Crystal & Case & Functional & Remark & Result \\
\hline
Ir(EtCp)(cod) adsorbed on Ir(211) precovered with 7.7 NH per nm² & 1.82 nm² cell, cod: 1,5-cyclooctadiene & rev-vdW-DF2 & this method missed its lab check on clean surfaces; an adsorbed state may be short-lived & adsorption energy (negative values indicate binding) -1.07 eV \\
O$_2$/hydroxylated MgO(111) with 13.1 bridging OH nm⁻² & undissociated, 1.09 molecules/nm² & RPBE-D3//r2SCAN+rVV10 & not checked against measurements; the gap nearly closes, so it's sensitive to the cell and method & E$_{ads}$ (negative for stable adsorption) -0.18 eV \\
W(NtBu)2(NMe2)2 adsorbed on hydroxylated bixbyite In2O3(111), with 3.4 bridging OH per nm² & undissociated, 0.56 molecules/nm² & RPBE-D3//r2SCAN+rVV10 & not checked against measurements; a bond of the surface opens & E$_{ads}$ (negative for stable adsorption) -1.27 eV \\
O$_3$ on H-terminated Ge(111), all top-layer Ge dangling bonds capped by H & undissociated, 0.80 molecules/nm² & HSE06-D3//r2SCAN+rVV10 & not checked against measurements; at best metastable, as a reacted form is lower in r2SCAN+rVV10 & E$_{ads}$ (negative for stable adsorption) -0.43 eV \\
MoCp2Cl2 adsorbed on Mo(110) precovered with 11.4 O per nm² & 1.75 nm² cell & r2SCAN+rVV10//rev-vdW-DF2 & the same calculation in rev-vdW-DF2 missed its lab check on clean surfaces; the layer has a lower arrangement that the search missed & adsorption energy (negative values indicate binding) -3.06 eV \\
iPrOH adsorbed on fluorinated wurtzite ZnO(10-10), with 11.9 F per nm² & undissociated, 0.75 molecules/nm² & HSE06-D3//r2SCAN+rVV10 & not checked against measurements; the surface is metastable, as it has a lower form; a bond of the surface opens & E$_{ads}$ (negative for stable adsorption) -1.15 eV \\
octafluorocyclobutane adsorbed on bare Pd(111) & coverage 0.95 per nm², intact & r2SCAN+rVV10 & this method missed its lab check & E$_{ads}$ (negative for stable adsorption) -0.48 eV \\
CH2CCHC(CH2)OH adsorbed on Ni/Si-terminated NiSi(010) (axes b < a < c) & - & rev-vdW-DF2 & this method missed its lab check & adsorption energy (negative values indicate binding) -3.44 eV; energy of formation from CH$_4$(g), H$_2$O(g) and H$_2$(g) 4.32 eV \\
Al(111) with adsorbed MoCl$_5$ and no other surface species or termination layer & undissociated, 0.91 molecules/nm² & rev-vdW-DF2 & the same calculation in r2SCAN+rVV10 missed its lab check & E$_{ads}$ (negative for stable adsorption) -3.41 eV \\
Zr(NMe2)4 adsorbed on a free monolayer of WS2 & undissociated, 0.72 molecules/nm² & r2SCAN+rVV10 & not checked against measurements & E$_{ads}$ (negative for stable adsorption) -0.80 eV \\
Pt(MeCp)Me3 adsorbed on Si(100)-(2×1), with one NH2 and one H on each dimer, and every NH2 on the same side of the row & undissociated, 0.85 molecules/nm² & RPBE-D3//r2SCAN+rVV10 & not checked against measurements & E$_{ads}$ (negative for stable adsorption) -0.66 eV \\
acetylacetone (enol) adsorbed on bare β-Si3N4(10-10) & undissociated, 0.76 molecules/nm² & rev-vdW-DF2//r2SCAN+rVV10 & not checked against measurements; at best metastable, as a reacted form is lower in r2SCAN+rVV10; a bond of the surface opens & E$_{ads}$ (negative for stable adsorption) -3.22 eV \\
Si$_3$H$_8$ adsorbate on Co/Si-terminated CoSi(100) with a preadsorbed iPr-dad density of 0.6 nm⁻² & 1.56 nm² cell, iPr-dad: 1,4-diisopropyl-1,4-diazabutadiene & r2SCAN+rVV10//rev-vdW-DF2 & the same calculation in rev-vdW-DF2 missed its lab check on clean surfaces; an adsorbate has partly split; an adsorbed state may be short-lived; it may split as it lands; the slab's lower magnetic state isn't used & adsorption energy (negative values indicate binding) -4.05 eV \\
H2O adsorbed on Al-terminated D023-ZrAl3(110) & - & RPBE//rev-vdW-DF2 & the same calculation in rev-vdW-DF2 missed its lab check & adsorption energy (negative values indicate binding) -0.30 eV \\
SiMe3(NMe2) adsorbed on bare tetragonal SrTiO3(001), SrO-ended & undissociated, 0.83 molecules/nm² & HSE06-D3//r2SCAN+rVV10 & not checked against measurements; the real surface's reconstruction is left out & E$_{ads}$ (negative for stable adsorption) -1.33 eV \\
CH$_3$NC(CH$_3$)NCH$_2$/CoSi$_2$(110) with mixed Co/Si termination & - & rev-vdW-DF2 & this method missed its lab check & adsorption energy (negative values indicate binding) -3.37 eV; energy of formation from CH$_4$(g), NH$_3$(g) and H$_2$(g) 2.77 eV \\